First-principles data

When C1 Hf6 N5 (Cmmm) is calculated with GGA-PBEsol, the ΔEf is -1.76 eV/atom.
When Hf1 Si1 Ta1 (P4/nmm) is calculated with PET-MAD-S 1.6 (machine-learned potential), the ΔEf is -0.69 eV/atom.
When Ga1 In6 Sn2 (C2/m) is calculated with GGA-PBEsol, the ΔEf is 0.00 eV/atom.
When Li3CuAgO4 (Cm) is calculated with MACE-MPA-0 (machine-learned potential), the ΔEf is -1.24 eV/atom.